Calculated properties

With r2SCAN, we obtain for A15 V3Pt (Pm-3n) a lowest optical phonon at the zone centre (negative if imaginary) of 94.10 cm⁻¹.
Calculations on CaAu3Si (I4mm, tetragonal) with PET-OMat-S (machine-learned potential) yield a lowest optical phonon at the zone centre (negative if imaginary) of 42.97 cm⁻¹.
With r2SCAN, we obtain for Li2InYSe4 (P2/m, monoclinic) a lowest optical phonon at the zone centre (negative if imaginary) of 59.71 cm⁻¹.
With PBEsol, we obtain for Cs2SrCaCl6 (Fm-3m, cubic) a lowest optical phonon at the zone centre (negative if imaginary) of -41.15 cm⁻¹, a mean electronic relative permittivity of 2.739, a long-wavelength refractive index (mean over directions) of 1.655 and a birefringence (extraordinary less ordinary index) of 0.000.
Calculations on NiAgIn4 (P4/mmm, tetragonal) (external pressure of 6 GPa) with PET-OMat-S (machine-learned potential) yield a lowest optical phonon at the zone centre (negative if imaginary) of 84.97 cm⁻¹.
Calculations on RaMgPH (P3m1) (-1% biaxial strain in the (0001) plane) with r2SCAN yield a lowest optical phonon at the zone centre (negative if imaginary) of 120.7 cm⁻¹, a mean electronic relative permittivity of 6.663, a long-wavelength refractive index (mean over directions) of 2.581 and a birefringence (extraordinary less ordinary index) of -0.056.
With MACE-MPA-0 (machine-learned potential), we obtain for TaCu (P-6m2, hexagonal) a lowest optical phonon at the zone centre (negative if imaginary) of 69.42 cm⁻¹.
With PBEsol, we obtain for Rb4Na2AsP (P-6m2, hexagonal) a lowest optical phonon at the zone centre (negative if imaginary) of 48.31 cm⁻¹.
With SevenNet-0 (machine-learned potential), we obtain for HfGeO4 (C2/m) a lowest optical phonon at the zone centre (negative if imaginary) of 80.03 cm⁻¹.
Calculations on strontium thioaluminate (I422, tetragonal) with HISS yield a lowest optical phonon at the zone centre (negative if imaginary) of 63.63 cm⁻¹.
Calculations on Au2Al2SeS3 (Cm, monoclinic) with PBEsol yield a lowest optical phonon at the zone centre (negative if imaginary) of 50.77 cm⁻¹, a mean electronic relative permittivity of 6.890 and a long-wavelength refractive index (mean over directions) of 2.625.
With PET-OMat-S (machine-learned potential), we obtain for TiIr2Ga (I4/mmm, tetragonal) a lowest optical phonon at the zone centre (negative if imaginary) of 105.8 cm⁻¹.
With PBEsol, we obtain for Rb2CdGeS4 (I-4, tetragonal) a lowest optical phonon at the zone centre (negative if imaginary) of 45.22 cm⁻¹, a mean electronic relative permittivity of 4.715, a long-wavelength refractive index (mean over directions) of 2.171 and a birefringence (extraordinary less ordinary index) of -0.109.
Calculations on MgZr3N (Pmmm) (-1.2% uniaxial strain along [100]) with HSE06 yield a lowest optical phonon at the zone centre (negative if imaginary) of 145.7 cm⁻¹.
Calculations on PbHg3ZnS5 (R3m, rhombohedral) (at the lattice parameters of CdHg3ZnS5) with r2SCAN yield a lowest optical phonon at the zone centre (negative if imaginary) of -29.50 cm⁻¹.
With r2SCAN, we obtain for MoRu2Ni2 (I4mm) (+3% shear strain between [001] and [110]) a lowest optical phonon at the zone centre (negative if imaginary) of 110.8 cm⁻¹.
Calculations on CoBiSe (Pmn21) with r2SCAN yield a lowest optical phonon at the zone centre (negative if imaginary) of 85.86 cm⁻¹.
Calculations on VMoPd (P4/nmm, tetragonal) with PBEsol yield a lowest optical phonon at the zone centre (negative if imaginary) of 100.0 cm⁻¹.
With PET-OMAD-S+D3(BJ) (machine-learned potential), we obtain for Li4HCl2Br (P2/m, monoclinic) a lowest optical phonon at the zone centre (negative if imaginary) of 36.39 cm⁻¹.
Calculations on In2Al2PAs3 (R3m) (+3.38% shear strain between [1-100] and [11-20]) with PBEsol yield a lowest optical phonon at the zone centre (negative if imaginary) of 41.09 cm⁻¹.
Calculations on Pb6S5Se (C2/m, monoclinic) with PBEsol yield a lowest optical phonon at the zone centre (negative if imaginary) of 45.13 cm⁻¹.
Calculations on Ta4TiW5 (P4/mmm) with r2SCAN yield a lowest optical phonon at the zone centre (negative if imaginary) of 37.60 cm⁻¹.
Calculations on W3N (P6322, hexagonal) with HSEsol yield a lowest optical phonon at the zone centre (negative if imaginary) of 112.9 cm⁻¹.
Calculations on ScZrCuZn (P4mm) with PBEsol yield a lowest optical phonon at the zone centre (negative if imaginary) of 120.6 cm⁻¹.